Calculated properties

## MoS2 monolayer with a Hf2Tb2O7 overlayer
DFT-r2SCAN results
remark: a learned potential made the glass; this method failed its lab check
gate dielectric density: 8.545 g/cc
ion-clamped dielectric constant of the insulator: 3.986

## Ge with a PrYO3 overlayer
DFT-r2SCAN results
remark: a learned potential made the glass; this method failed its lab check
gate dielectric density: 5.571 g/cc
ion-clamped dielectric constant of the insulator: 3.920

## amorphous HfMgO3 on monolayer MoTe2
DFT-r2SCAN results
remark: a learned potential made the glass; this method failed its lab check
gate dielectric density: 6.857 g/cc
ion-clamped dielectric constant of the insulator: 3.622

## 4H-SiC with a Ga0.8B0.2O1.09N0.27 overlayer
DFT-r2SCAN results
remark: a learned potential made the glass
gate dielectric density: 4.520 g/cc
ion-clamped dielectric constant of the insulator: 3.481